First-principles data

crystal; case; functional; remark; relative contribution of Be orbitals to the CB edge
rock-salt MgO with 6 Be for Mg in 16 formula units; one quasi-random cell, stress-free, space group P1; r2SCAN+rVV10; "not checked against measurements; the rock-salt cell is probably only metastable; the rock-salt cell is far from its ideal form"; 0.13